First-principles data

r²SCAN gives substitutional Se on the Si site at a perfect screw dislocation in cubic Si (space group Fd-3m) (Burgers vector 1/2⟨110⟩, line along ⟨110⟩, core structure: glide set, reconstructed with a double period, one defect per 15.4 Å of line) (remark: this method missed its lab check; the clean core has a lower form, which was corrected for) a binding energy to the dislocation (positive = attractive) at a Fermi level 0.21 eV above the VBM of 0.97 eV and a binding energy to the dislocation (positive = attractive) at a Fermi level 0.57 eV above the VBM of 1.19 eV.

HSE06 on r2SCAN geometries predicts that an O atom (bonded to 1 In and 3 Zn at 1.93 to 2.21 Å) in amorphous In-Ga-Zn oxide (In:Ga:Zn = 2:1:2) (defect-free, quenched sample 5) (remark: such values missed their lab check; a learned potential made the glass) has a ¹⁷O NMR quadrupolar coupling parameter C_Q of 1.73 MHz.

rev-vdW-DF2 gives an ordered monolayer of the aminosilane C15H36N2Si (O-H* + R-SiMe2(NMe2) → O-SiMe2R* + HNMe2, R = 11-aminoundecyl) on α-quartz SiO2(0001) with 9.7 geminal silanols per nm² (2.44 molecules per nm², 2 per cell) (remark: this kind of calculation missed its lab check) a ML thickness (top atom of uncoated substrate to top atom of film, leaving out H) of 10.2 angstrom.

r²SCAN predicts that threefold-coordinated Ge atom bonded to two Ge and one O, close to the Al2O3/Ge(001) interface (0.3 Å into the Ge from interface 2, the lower (001) face of Ge against Al2O3, total charge 0, reaction: Ge-H + H′2 → Ge-H′ + HH′) (remark: one path at one site in one model; not checked against measurements) has an energy of the final state relative to the initial state of 0.00 eV.

r2SCAN+rVV10 predicts that the reaction F* + H* → HF(g) (recombinative desorption) at two neighbouring top atoms (C-F and C-H) on otherwise hydrogen-covered diamond (111) surface (0.88 nm² supercell) (remark: a structure isn't fully relaxed) has a net change over the step in the simulation cell's out-of-plane dipole (positive outwards, initial surface to final surface, any gas-phase product removed) of 0.03 e Å.

DD-PBE0 on HSE06 geometries predicts that a defect pair of Sc incorporated on the Zr sublattice and Al incorporated on the Zr sublattice in monoclinic ZrO2 (space group P2_1/c) (charge -1, spin 1/2, about C1 symmetry, nucleus: Zr with 7 O at 2.05 to 2.30 Å, 4.76 Å from the atom with the most spin) (remark: this charge is never the stable one; the isotropic part is numerically unsure by about 3 MHz; the isotropic part lacks core polarization) has an isotropic ⁹¹Zr HFCC of -0.20 MHz.

RPBE//rev-vdW-DF2 gives the reaction CH3C(CH2)CH3* → CH3C(CH2)CH2* + H* on Al-terminated NiAl(100) a reaction barrier measured from the adsorbed reactant of 1.18 eV and a TS energy vs. gas-phase reactant of 0.51 eV.

r2SCAN-D4//ωB97X-D3(BJ) gives the post-reaction complex for the gas-phase ligand metathesis RuH(O)F3 + BH3 → RuH2(O)F2 + BH2F (S = 0) (remark: not checked against measurements; a species has a lower, rearranged form) a 298 K enthalpy referenced to the isolated reactants of -192.4 kJ mol⁻¹.

ωB97M-V/C-PCM//B3LYP-D4 gives acidic Cd–S hydrolysis (cluster: Cd(OH)(H2O)2-SH, model for: CdS, etchant: aq. H3O⁺) (3 additional explicit water molecules, 1 M etchant, hydrolysis) (remark: this method missed its lab check; includes the metal's uptake of water; the metal may hold too few waters) a Gibbs free energy of the reactant complex relative to the separated reactants at 25 °C of -67.0 kJ mol⁻¹, a Gibbs energy of the transition state relative to the separated reactants (2 Cd-O bonds form and Cd-S breaks, 25 °C) of -14.5 kJ/mol and a ΔG_PC relative to isolated reactants (T = 25 °C) of -21.9 kJ mol⁻¹.

r²SCAN predicts that Ce-doped zinc-blende ZnO (2.08% of cation sites) with 2.08% compensating cation vacancies (0 GPa, Zn46CeO48 quasirandom supercell, single configuration) (remark: not checked against measurements) has an E − E_wz of 17.7 meV per formula unit.

GGA-PBEsol gives a 4-atom silver cluster on the bare (110) surface of rutile TiO2 (before reaction with the surface) (remark: the same calculation in r2SCAN+rVV10 missed its lab check; depends on the slab's thickness) a heaped or upright form energy, taken relative to the flat-lying form of 0.02 eV.

LDA gives Mg,Ta-codoped polar orthorhombic Hf0.5Zr0.5O2 (Pca2₁) with 6.25% Mg and 12.5% Ta on the cation sites (stress-free, one Hf13Zr13Ta4Mg2O64 SQS, most favourable unconstrained ferroelectric reversal path identified in a cell of 32 f.u.) (remark: not checked against measurements) a polarization reversal barrier of 45.2 meV per formula unit.

LAK on r2SCAN geometries predicts that an O atom (bonded to 2 In and 1 Zn; 3.32 Å from the defect) at an O vacancy holding one H (charge +1; as H on metal; the missing O was bonded to 2 In and 2 Zn; nearest metals Zn at 2.0 Å, In at 2.1 Å, In at 2.4 Å, Zn at 2.5 Å and Zn at 3.5 Å) in amorphous In-Ga-Zn oxide (In:Ga:Zn = 2:1:3) (remark: such values missed their lab check; a learned potential made the glass) has a ¹⁷O NMR quadrupolar coupling parameter C_Q of 5.11 MHz.

GGA-PBEsol gives the band of the bend of OH bonded to two Hf (the lower in wavenumber of 2 such; one mode per cell) at the reacting site before the step OH* + MeSO3H → O3SMe* + H2O on hydroxylated (-111) surface of monoclinic HfO2 with 2.3 terminal OH/nm² and 2.3 bridging OH/nm² (cell area 1.3 nm²) (remark: not checked against measurements) an absolute IR intensity A per cell (E-field perpendicular to the surface) of 25 km/mol.

HSE06 (partly with r2SCAN force constants) + T-matrix and Boltzmann transport gives interstitial C in BN (space group F-43m) (charge -1, 1 unpaired electron, no free-carrier scattering, 1e20 defects/cm³) (remark: the same calculation in r2SCAN missed its lab check on dopants that give free carriers; the defect's scattering is probably a little low; leaves out scattering by the defect's spin or reorientation; from a small supercell, whose images affect the defect strongly) a relative lowering of the 300 K lattice thermal conductivity of 54 % and a defect contribution to the thermal resistivity at 300 K of 1.3 m K/kW.

r²SCAN predicts that a defect pair of Ta incorporated on the Hf sublattice and Al incorporated on the Hf sublattice in ZrHfO4 (space group Pc) (ferroelectric orthorhombic phase with alternating (001) planes of Hf and Zr, q = 0) has a Bader charge on a single O atom at 3.7 Å from the defect centre, the higher of 2 distinct values there of -1.27 e, a Zr Bader charge (one atom, 4.5 Å from the defect center) of 2.67 e and a Zr Bader charge (one atom, 5.0 Å from the defect center) of 2.68 e.

RPBE on rescaled rev-vdW-DF2 geometries predicts that inward diffusion of S at the N-terminated ε-TaN(10-11) surface (1.2 S atoms/nm², from its most stable site on the surface to that 2.15 to 4.3 Å deep) (remark: not checked against measurements; the saddle leads to a state with a displaced host atom) has an overall energy barrier without zero-point correction of 9.53 eV.

ωB97M-V/SMD//B3LYP-D4 with no outer waters and a literature proton hydration energy predicts that H⁺ release from aqueous [Au(C3H4N2)(H2O)]⁺ to form dissolved [Au(C3H4N2)(OH)] (ligand, in any protonation state: imidazole) (remark: this method missed its lab check; the method's mean absolute error on like measurements is 4.1 log units) has an acid dissociation constant (pKa) at 25 °C of 2.8 and a standard reaction Gibbs energy at 25 °C of 16.2 kJ mol⁻¹.

HSE gives Os incorporated on the Ti sublattice in tetragonal TiSrO3 (charge -1, spin 1/2, about C4h symmetry, nucleus: O with 1 Ti at 1.90 Å, 1 Os at 1.99 Å and 2 Sr at 2.70 Å, 1.99 Å from the atom with the most spin, mean of 4 alike) (remark: some of the distortion may be the host's own) an isotropic part of the ¹⁷O hyperfine tensor of -0.90 MHz, a ¹⁷O anisotropic HFCC A_aniso (A∥ = A_iso + 2A_aniso) of -6.76 MHz, a ¹⁷O nuclear quadrupole coupling e²Qq/h of -3.13 MHz, a quadrupole asymmetry parameter of 0.19, an atomic spin population (Voronoi partitioning) of 0.058 electrons and a p-orbital spin population in the atom's PAW sphere of 0.032 electrons.

optB86b-vdW on r2SCAN geometries gives vacancy-mediated migration of Ir in hexagonal ZrB2 (space group P6/mmm) (Zr sublattice, paired with V_Zr, rich limits at the elemental references or the onset of spontaneous vacancy formation, other compounds not considered) (remark: the same calculation in r2SCAN missed its lab check; may not be converged with the cell's size; diffusion in real samples may be far faster) an E_a for diffusion, equilibrium c_v, Zr-rich of 9.46 eV and an E_a for diffusion, equilibrium c_v, B-rich of 6.30 eV.

HSE gives a defect pair of an Al vacancy and Hf incorporated on the Al sublattice in theta-Al2O3 (charge -1, spin 1/2, on the Al site with 4 O at a mean 1.77 Å and the Al site with 6 O at a mean 1.93 Å, about Cs symmetry, nucleus: Al with 6 O at 1.84 to 1.97 Å, part of the defect, 3.48 Å from the atom with the most spin) an aluminum-27 nuclear quadrupole coupling eQV_zz/h of 3.84 MHz, a quadrupole asymmetry parameter of 0.69 and an atomic spin population (Voronoi partitioning) of 0.000 electrons.

PBEsol ΔSCF on r2SCAN+rVV10 geometries predicts that a surface O atom (bonded to Ga, and to W of the adsorbate; 0.5 Å below the adsorbate-free surface's top heavy atom) beside the adsorbed product of the step O-H* + O-W(NtBu)2(NMe2)* → (O)2W(NtBu)2* + HNMe2 (earlier: W(NtBu)2(NMe2)2 binds at O-H and loses NMe2 as HNMe2) on a-InGaZnO4 (6.9 OH/nm²) (adsorbate coverage of 0.86 per nm²) (remark: its lab check passed, but had no case like this; one small patch, and a learned potential made the glass; the surface is metastable, as it has a lower form; the product may have lower forms) has an O 1s core ionization energy (relative to the vacuum level of the surface with no adsorbate, calibrated using one experimental peak) of 535.50 eV and an E_B(O 1s) − E_B(substrate O 1s) of 0.85 eV.

GGA-PBEsol predicts that hexagonal Co (space group P6_3/mmc) (pure shear stress on the (0001) plane in the [2-1-10] direction) (remark: past the first instability in PBEsol) has a length of the most stretched Co–Co bond at 12.2% shear strain of 2.604 angstrom, a length of the most stretched Co–Co bond at 14% shear strain of 2.632 angstrom, a length of the most stretched Co–Co bond at 14.9% shear strain of 2.646 angstrom, a length of the most stretched Co–Co bond at 16.2% shear strain of 2.669 angstrom and a length of the most stretched Co–Co bond at 17.5% shear strain of 2.691 angstrom.

ωB97X-D3(BJ) predicts that Cu(Me-amd) + Cl → Cu(CH3NC(CH3)NCH2) + HCl in the gas phase (Me-amd: N,N'-dimethylacetamidinate) has a Hirshfeld charge q(Cu) in the first product of 0.34 e, a Cl-H bond length in the second product (bond formed by the reaction) of 1.28 angstrom, a second-product Mayer bond order for the newly created Cl–H bond of 0.99 and a Hirshfeld charge on Cl in the second product of -0.13 e.